Calculated properties

We ran r2SCAN on Y6SiS5 in C2/m and found that its ħω_p (intraband, unscreened) is 4.85 eV, its unscreened plasma energy (minimum over polarisation directions) is 4.68 eV, its lowest plasmon energy is 1.97 eV, its transparency window width above the plasmon energy is 0.00 eV, its LSPR quality factor −ε′/ε″ (λ = 633 nm) is 0.08 and its total solar absorptance of an opaque surface is 42 %.

When SrBr2·2H2O in C2/m is calculated with r2SCAN + spin-orbit coupling, the VB spin splitting is 0.00 meV, the linear-in-k valence-band spin-splitting parameter is 0.00 eV Å, the energy separation of the spin-split conduction bands is 0.00 meV and the conduction-band spin-splitting constant α is 0.00 eV Å.